Computed values

Q: What does r2SCAN+U give for CrTaO$_4$ (space group I4$_1$md)?
A: The stiffness coefficient c$_{11}$ is 490 GPa, the stiffness coefficient c$_{12}$ is 28.4 GPa, the stiffness coefficient c$_{13}$ is 155 GPa, the stiffness coefficient c$_{33}$ is 453 GPa, the stiffness coefficient c$_{44}$ is 120 GPa and the stiffness coefficient c$_{66}$ is 46.0 GPa.

Task: estimate the r2SCAN result for Na$_3$CeEr$_2$S$_6$ (space group C2/m).
Answer: E$_{form}$ -2.1 eV atom⁻¹

Task: estimate the r2SCAN result for Hf$_3$VRu$_2$ (space group P4/mmm).
Answer: mean Hf Bader volume 14.4 Å³, mean V Bader volume 17.8 Å³ and mean Ru Bader volume 21.9 Å³

Q: What does r2SCAN shifted to the HSE06 gap give for Na$_4$TlRh$_3$O$_8$ (space group R-3m)?
A: The direct absorption edge (α = 1 μm⁻¹) is 3.32 eV, the calculated energy difference ΔE (absorption onset minus band gap) is 0.39 eV, the direct absorption edge (α = 10 μm⁻¹) is 3.58 eV, the absorption coefficient at 589 nm from direct transitions is 0.00 per μm and the photovoltaic efficiency limit of a 0.5 μm film from direct optical transitions is 2.1 %.

Task: estimate the r2SCAN result for Y12Al7As (space group I4/mcm).
Answer: J$_s$ 0.024 T and spin polarization of the density of states at the Fermi level 7 %

Q: What does r2SCAN+rVV10 give for Rb4Cu2SbP (space group Amm2)?
A: The m$_e$* (DOS) is 0.43 m_0, the effective density of states for electrons at room temperature is 7.1e+18 cm^-3, the energy difference between the first and second conduction bands is 0.30 eV, the m$_h$ is 1.9 m_0, the density of states effective mass of holes is 3.7 m_0 and the 300 K effective density of valence-band states N$_V$ is 1.8e+20 cm^-3.

Q: What does r2SCAN give for CaRuGe$_2$ (space group P2$_1$/m)?
A: The magnitude of C$_Q$(Ru) is 36.3 MHz and the highest-frequency Ru NQR line is 10.0 MHz.

Q: What does r2SCAN+rVV10 give for BaMgS$_2$ (space group P2$_1$/c)?
A: The mean atomic volume is 25 A^3/atom.